Calculations on BaAg2SiSe4 (I222) with r²SCAN+rVV10 and r²SCAN yield an effective LO phonon energy ħω_LO of 18 meV. Calculations on BaTm2S4 (Pnma) with r²SCAN+rVV10 and r²SCAN yield an effective LO phonon energy ħω_LO of 37 meV.